Calculated properties

Task: estimate the SevenNet-0 (machine-learned potential) result for Zr2ScN [P63/mmc] (remark: without LO-TO splitting).
Answer: highest zone-center phonon frequency 395 cm⁻¹